Simulation summary

Formula & Space group & System & Method & Remark & Result \\
\hline
m-ZrO$_2$ (space group P21/c) with substitutional Al at 6.25% and Y at 6.25% of cation sites plus charge-compensating vacancies at 3.12% of O sites & - & stress-free, one quasi-random Zr28Al2Y2O62 cell & r²SCAN & - & mean static k value at fixed strain 19.4; lowest principal low-frequency permittivity at constant strain, electronic plus ionic 16.8; intermediate principal value of the clamped static dielectric tensor 20.1; ε$_{max}$^S (static, largest principal value) 21.3 \\
reaction MoCp(CO)2(NO)* + O* → MoCp(CO)(NO)* + CO2* on Mo(111) & - & - & harmonic transition-state theory on rev-vdW-DF2 & this method missed its lab check on barriers; a much lower path may exist; only an estimate, as no saddle converged & log10 k$_{fwd}$ (s⁻¹ per site, unit coverages) at 200 °C -15.5; log10 k$_{fwd}$ (s⁻¹ per site, unit coverages) at 300 °C -10.6; log10 k$_{fwd}$ (s⁻¹ per site, unit coverages) at 400 °C -7.2; log10 of the site-normalized backward rate constant in s⁻¹ at unit coverages, 300 °C -7.6 \\
polar orthorhombic (Pca21) ZrO2 with La on 3.12% of the cation sites and Nb on 3.12% of the cation sites & - & stress-free, one quasi-random Zr30LaNbO64 cell & r²SCAN+rVV10 & - & density ρ 6.057 g/cm³; effective polar phonon frequency ω$_{eff}$ 297 cm⁻¹ \\
N_O defect in a-In-Zn-O (In/Zn = 5/1) & - & at an O site originally bonded to Zn at 1.93 Å, In at 2.10 Å, In at 2.14 Å & HISS & a learned potential made the glass; not checked against measurements, and a related check on crystals missed; one site in one model & (1+/1−) transition level below the conduction band 0.11 eV; (1+/1−) transition level above the valence band 2.69 eV \\
clean TiN(100) slab & - & Cl atom (in ClMoO2; bonded to Mo, and to Ti of the surface) of the adsorbed product of the step MoO2Cl2 → MoO2Cl* + Cl*, coverage 0.86 per nm² & PBEsol ΔSCF on r²SCAN+rVV10 geometries & not checked against measurements; the product may have lower forms & Cl 2p3/2 binding energy plus the adsorbate-free surface's work function minus the 2p3/2 binding energy of Cl bonded to Mo in gaseous MoO$_2$Cl$_2$ -4.17 eV \\
silanol-terminated SiO$_2$(101) in the α-cristobalite structure, α$_{OH}$ = 4.9 OH/nm² (single silanols only) & - & reaction O-SiMe3* + WF6 → O-WF5* + SiMe3F (inhibitor's displacement; following O-H* + SiMe3(NMe2) → O-SiMe3* + HNMe2; the grafted Si is bonded to one O of the surface), 1.63 nm² cell & RPBE//r²SCAN+rVV10 & not checked against measurements & pre-reaction adsorption energy, negative when bound 0.29 eV; energy change on going from the separated reactants to the separated products -0.40 eV; reaction energy ΔE, separated reactants → adsorbed products (before desorption) 0.01 eV; desorption energy of the volatile product -0.41 eV \\
Ru(0001), with a quarter layer of O in hcp hollows (2×2) & - & Cl atom (bonded to Hf, and to Ru of the surface; one of 2 alike) of intact adsorbed HfCl4, coverage 0.99 per nm² & r²SCAN+rVV10 & - & Cl–Hf bond length 2.52 Å; Cl–Ru(surf) bond length 2.49 Å; vertical offset Δz from the highest non-H atom of the pre-adsorption surface 1.3 Å \\
amorphous InGaZnO$_4$ generated with a cooling rate of 3 K/ps & - & Zn atom (bonded to 4 O; 3.25 Å from the defect) at an O vacancy holding one H (charge +1; as H on metal; the missing O was bonded to 2 In and 1 Ga; nearest metals Ga at 1.8 Å, In at 2.0 Å, In at 2.4 Å, Zn at 3.2 Å and Zn at 3.3 Å) & r²SCAN & not checked against measurements; a learned potential made the glass; without the cell's charged background, about 0.2 eV higher per unit of positive charge; with the core hole its sign may differ & ΔE$_B$(Zn 1s, initial state) with respect to the pristine-film Zn average 0.36 eV; initial-state zinc 1s core-electron binding energy minus that of the same atom without the defect 0.12 eV \\
gas-phase ion-pair formation e⁻ + RhCp(C2H4)(CO) → RhCp(CO)⁻ + C2H4⁺ + e⁻ & - & - & PBE0-D3(BJ)//ωB97X-D3(BJ) & not checked against measurements & thermochemical onset at 0 K 10.77 eV \\
H/Ge(100)-(2×1) at one H per dimer atom & - & SiH3Cl adsorbed, 1.28 nm² cell, gas at 10 Pa & transition-state theory on optB88-vdW//r²SCAN+rVV10 & not checked against measurements & log₁₀ of the equilibrium fractional surface coverage of the undissociated molecule at 250 °C, reactions excluded -8.6 \\
removal of a neutral OH fragment from Pd(OH)$_2$⁺ in vacuum to leave Pd(OH)⁺ & - & - & ωB97M-V//ωB97X-D3(BJ) & not checked against measurements & dissociation energy (T = 0 K) 1.59 eV \\
monoclinic hafnium dioxide & - & Hf self-interstitial (Hf$_\text{i}$), charge +3, spin 1/2, about C1 symmetry, nucleus: O with 4 Hf at 2.02 to 2.23 Å, 2.02 Å from the atom with the most spin & r²SCAN on HSE06 geometries & - & e²qQ/h for ¹⁷O -2.14 MHz; ∫(ρ↑ − ρ↓) dV over the atom's Voronoi cell 0.030 electrons \\
splitting of an AlF adsorbate into aluminum and fluorine adatoms on the Al$_3$Ti(110) face terminated by its aluminum layer & - & - & rev-vdW-DF2 & this method missed its lab check & transition-state energy relative to the adsorbed reactant 0.71 eV; E$_a$,app (from the gas-phase reactant) -1.15 eV \\
tetragonal (P42/nmc) HfO$_2$ doped with 6.25 at.% Sn (cation basis) & - & clamped to the polar phase's (111) plane at -2% biaxial strain, in its own lowest orientation, one quasi-random Hf30Sn2O64 cell & r²SCAN & the same calculation in r2SCAN+rVV10 missed its lab check; the tetragonal cell is distorted, and is tetragonal only on average & mean static k value at fixed strain 22.8; static κ normal to the film at fixed strain, fourfold axis about 55° off the film normal 16.8; lowest principal low-frequency permittivity at constant strain, electronic plus ionic 15.9; intermediate principal value of the clamped static dielectric tensor 20.5; ε$_{max}$^S (static, largest principal value) 32.1 \\
the gas-phase dissociative ionization e⁻ + C6F12O → CF3CFC(O)CF(CF3)2 + F⁺ + 2 e⁻ & - & parent molecule: perfluoro(2-methyl-3-pentanone) & B2GP-PLYP-D3(BJ)//ωB97X-D3(BJ) & this method's mean absolute error is over its lab check's limit & thermochemical onset at 0 K 21.87 eV \\
wurtzite aluminium nitride & No. 186 & N self-interstitial (N$_\text{i}$), in its lowest form at each charge & r²SCAN & not checked against measurements & lowest eigenvalue of the elastic dipole tensor in charge state +1, with the Fermi level at the VBM (positive for lattice expansion) 9.2 eV; intermediate principal double-force moment of the defect (elastic dipole, positive = expansive), charge +1, Fermi level at the top of the valence band 13.8 eV; most positive principal value of the elastic dipole tensor for charge state +1, Fermi level pinned at the VBM (positive for an expansive defect) 22.4 eV \\